crystal & symmetry & case & theory & remark & result & measured \\
\hline
wolframite-type ScTaO₄ & - & (010) slab, thickness t = 5.7 Å & r2SCAN+D3(BJ) & - & CBM depth below vacuum 3.0 eV & - \\
ordered W₀.₅Mo₀.₅O₃ & Pmn2₁, no. 31 & - & DFT-LDA & - & calculated smallest direct gap 2.100 eV & - \\
PtRuPd2Ni2Si3 & Amm2 & - & DFT (PBEsol) & - & calculated density 10.18 g/cm³; nearest-neighbor distance averaged over all atoms 2.341 Å; cell length a 3.586 Å; length of lattice vector b 10.11 Å; c 6.395 Å; avg. distance from Pd to its 11 NNs 2.700 Å & - \\
SiC & C2/m, no. 12 & (100) slab, thickness t = 5.0 Å & PET-OMat-S (machine-learned potential) & - & surface energy γ 1.8 J m-2 & SiC (phase not stated): mean surface energy 2.8 J/m² (ceramic) \\
TaNbAsP & Pc, no. 7 & (010) slab, thickness t = 9.6 Å & DFT (PBE) & - & surface energy γ 1.9 J m-2 & - \\
hcp Hf & - & - & DFT (r2SCAN) & - & cell length a 3.195 Å; c 5.031 Å; calculated density 13.33 g/cm³; nearest-neighbor distance averaged over all atoms 3.119 Å; shortest nearest-neighbor distance 3.119 Å & a = 3.2, c = 5.08 Å (hcp, 298 K), density 13.1 g/cm³ (hcp, 293 K) \\
Y3InP3N & P4/mmm & - & SevenNet-0 (machine-learned potential) & doubtful: the cell and its end members may not have kept one structure & mixing enthalpy with respect to Pm3̄m Y₃InN₄ and Pm3̄m Y₃InP₄ 214.3 meV/atom & - \\
PbSnSTe & R3m, no. 160 & (112̄0) slab, thickness t = 8.6 Å & hybrid DFT (HSE06) & - & CBM depth below vacuum 3.4 eV & - \\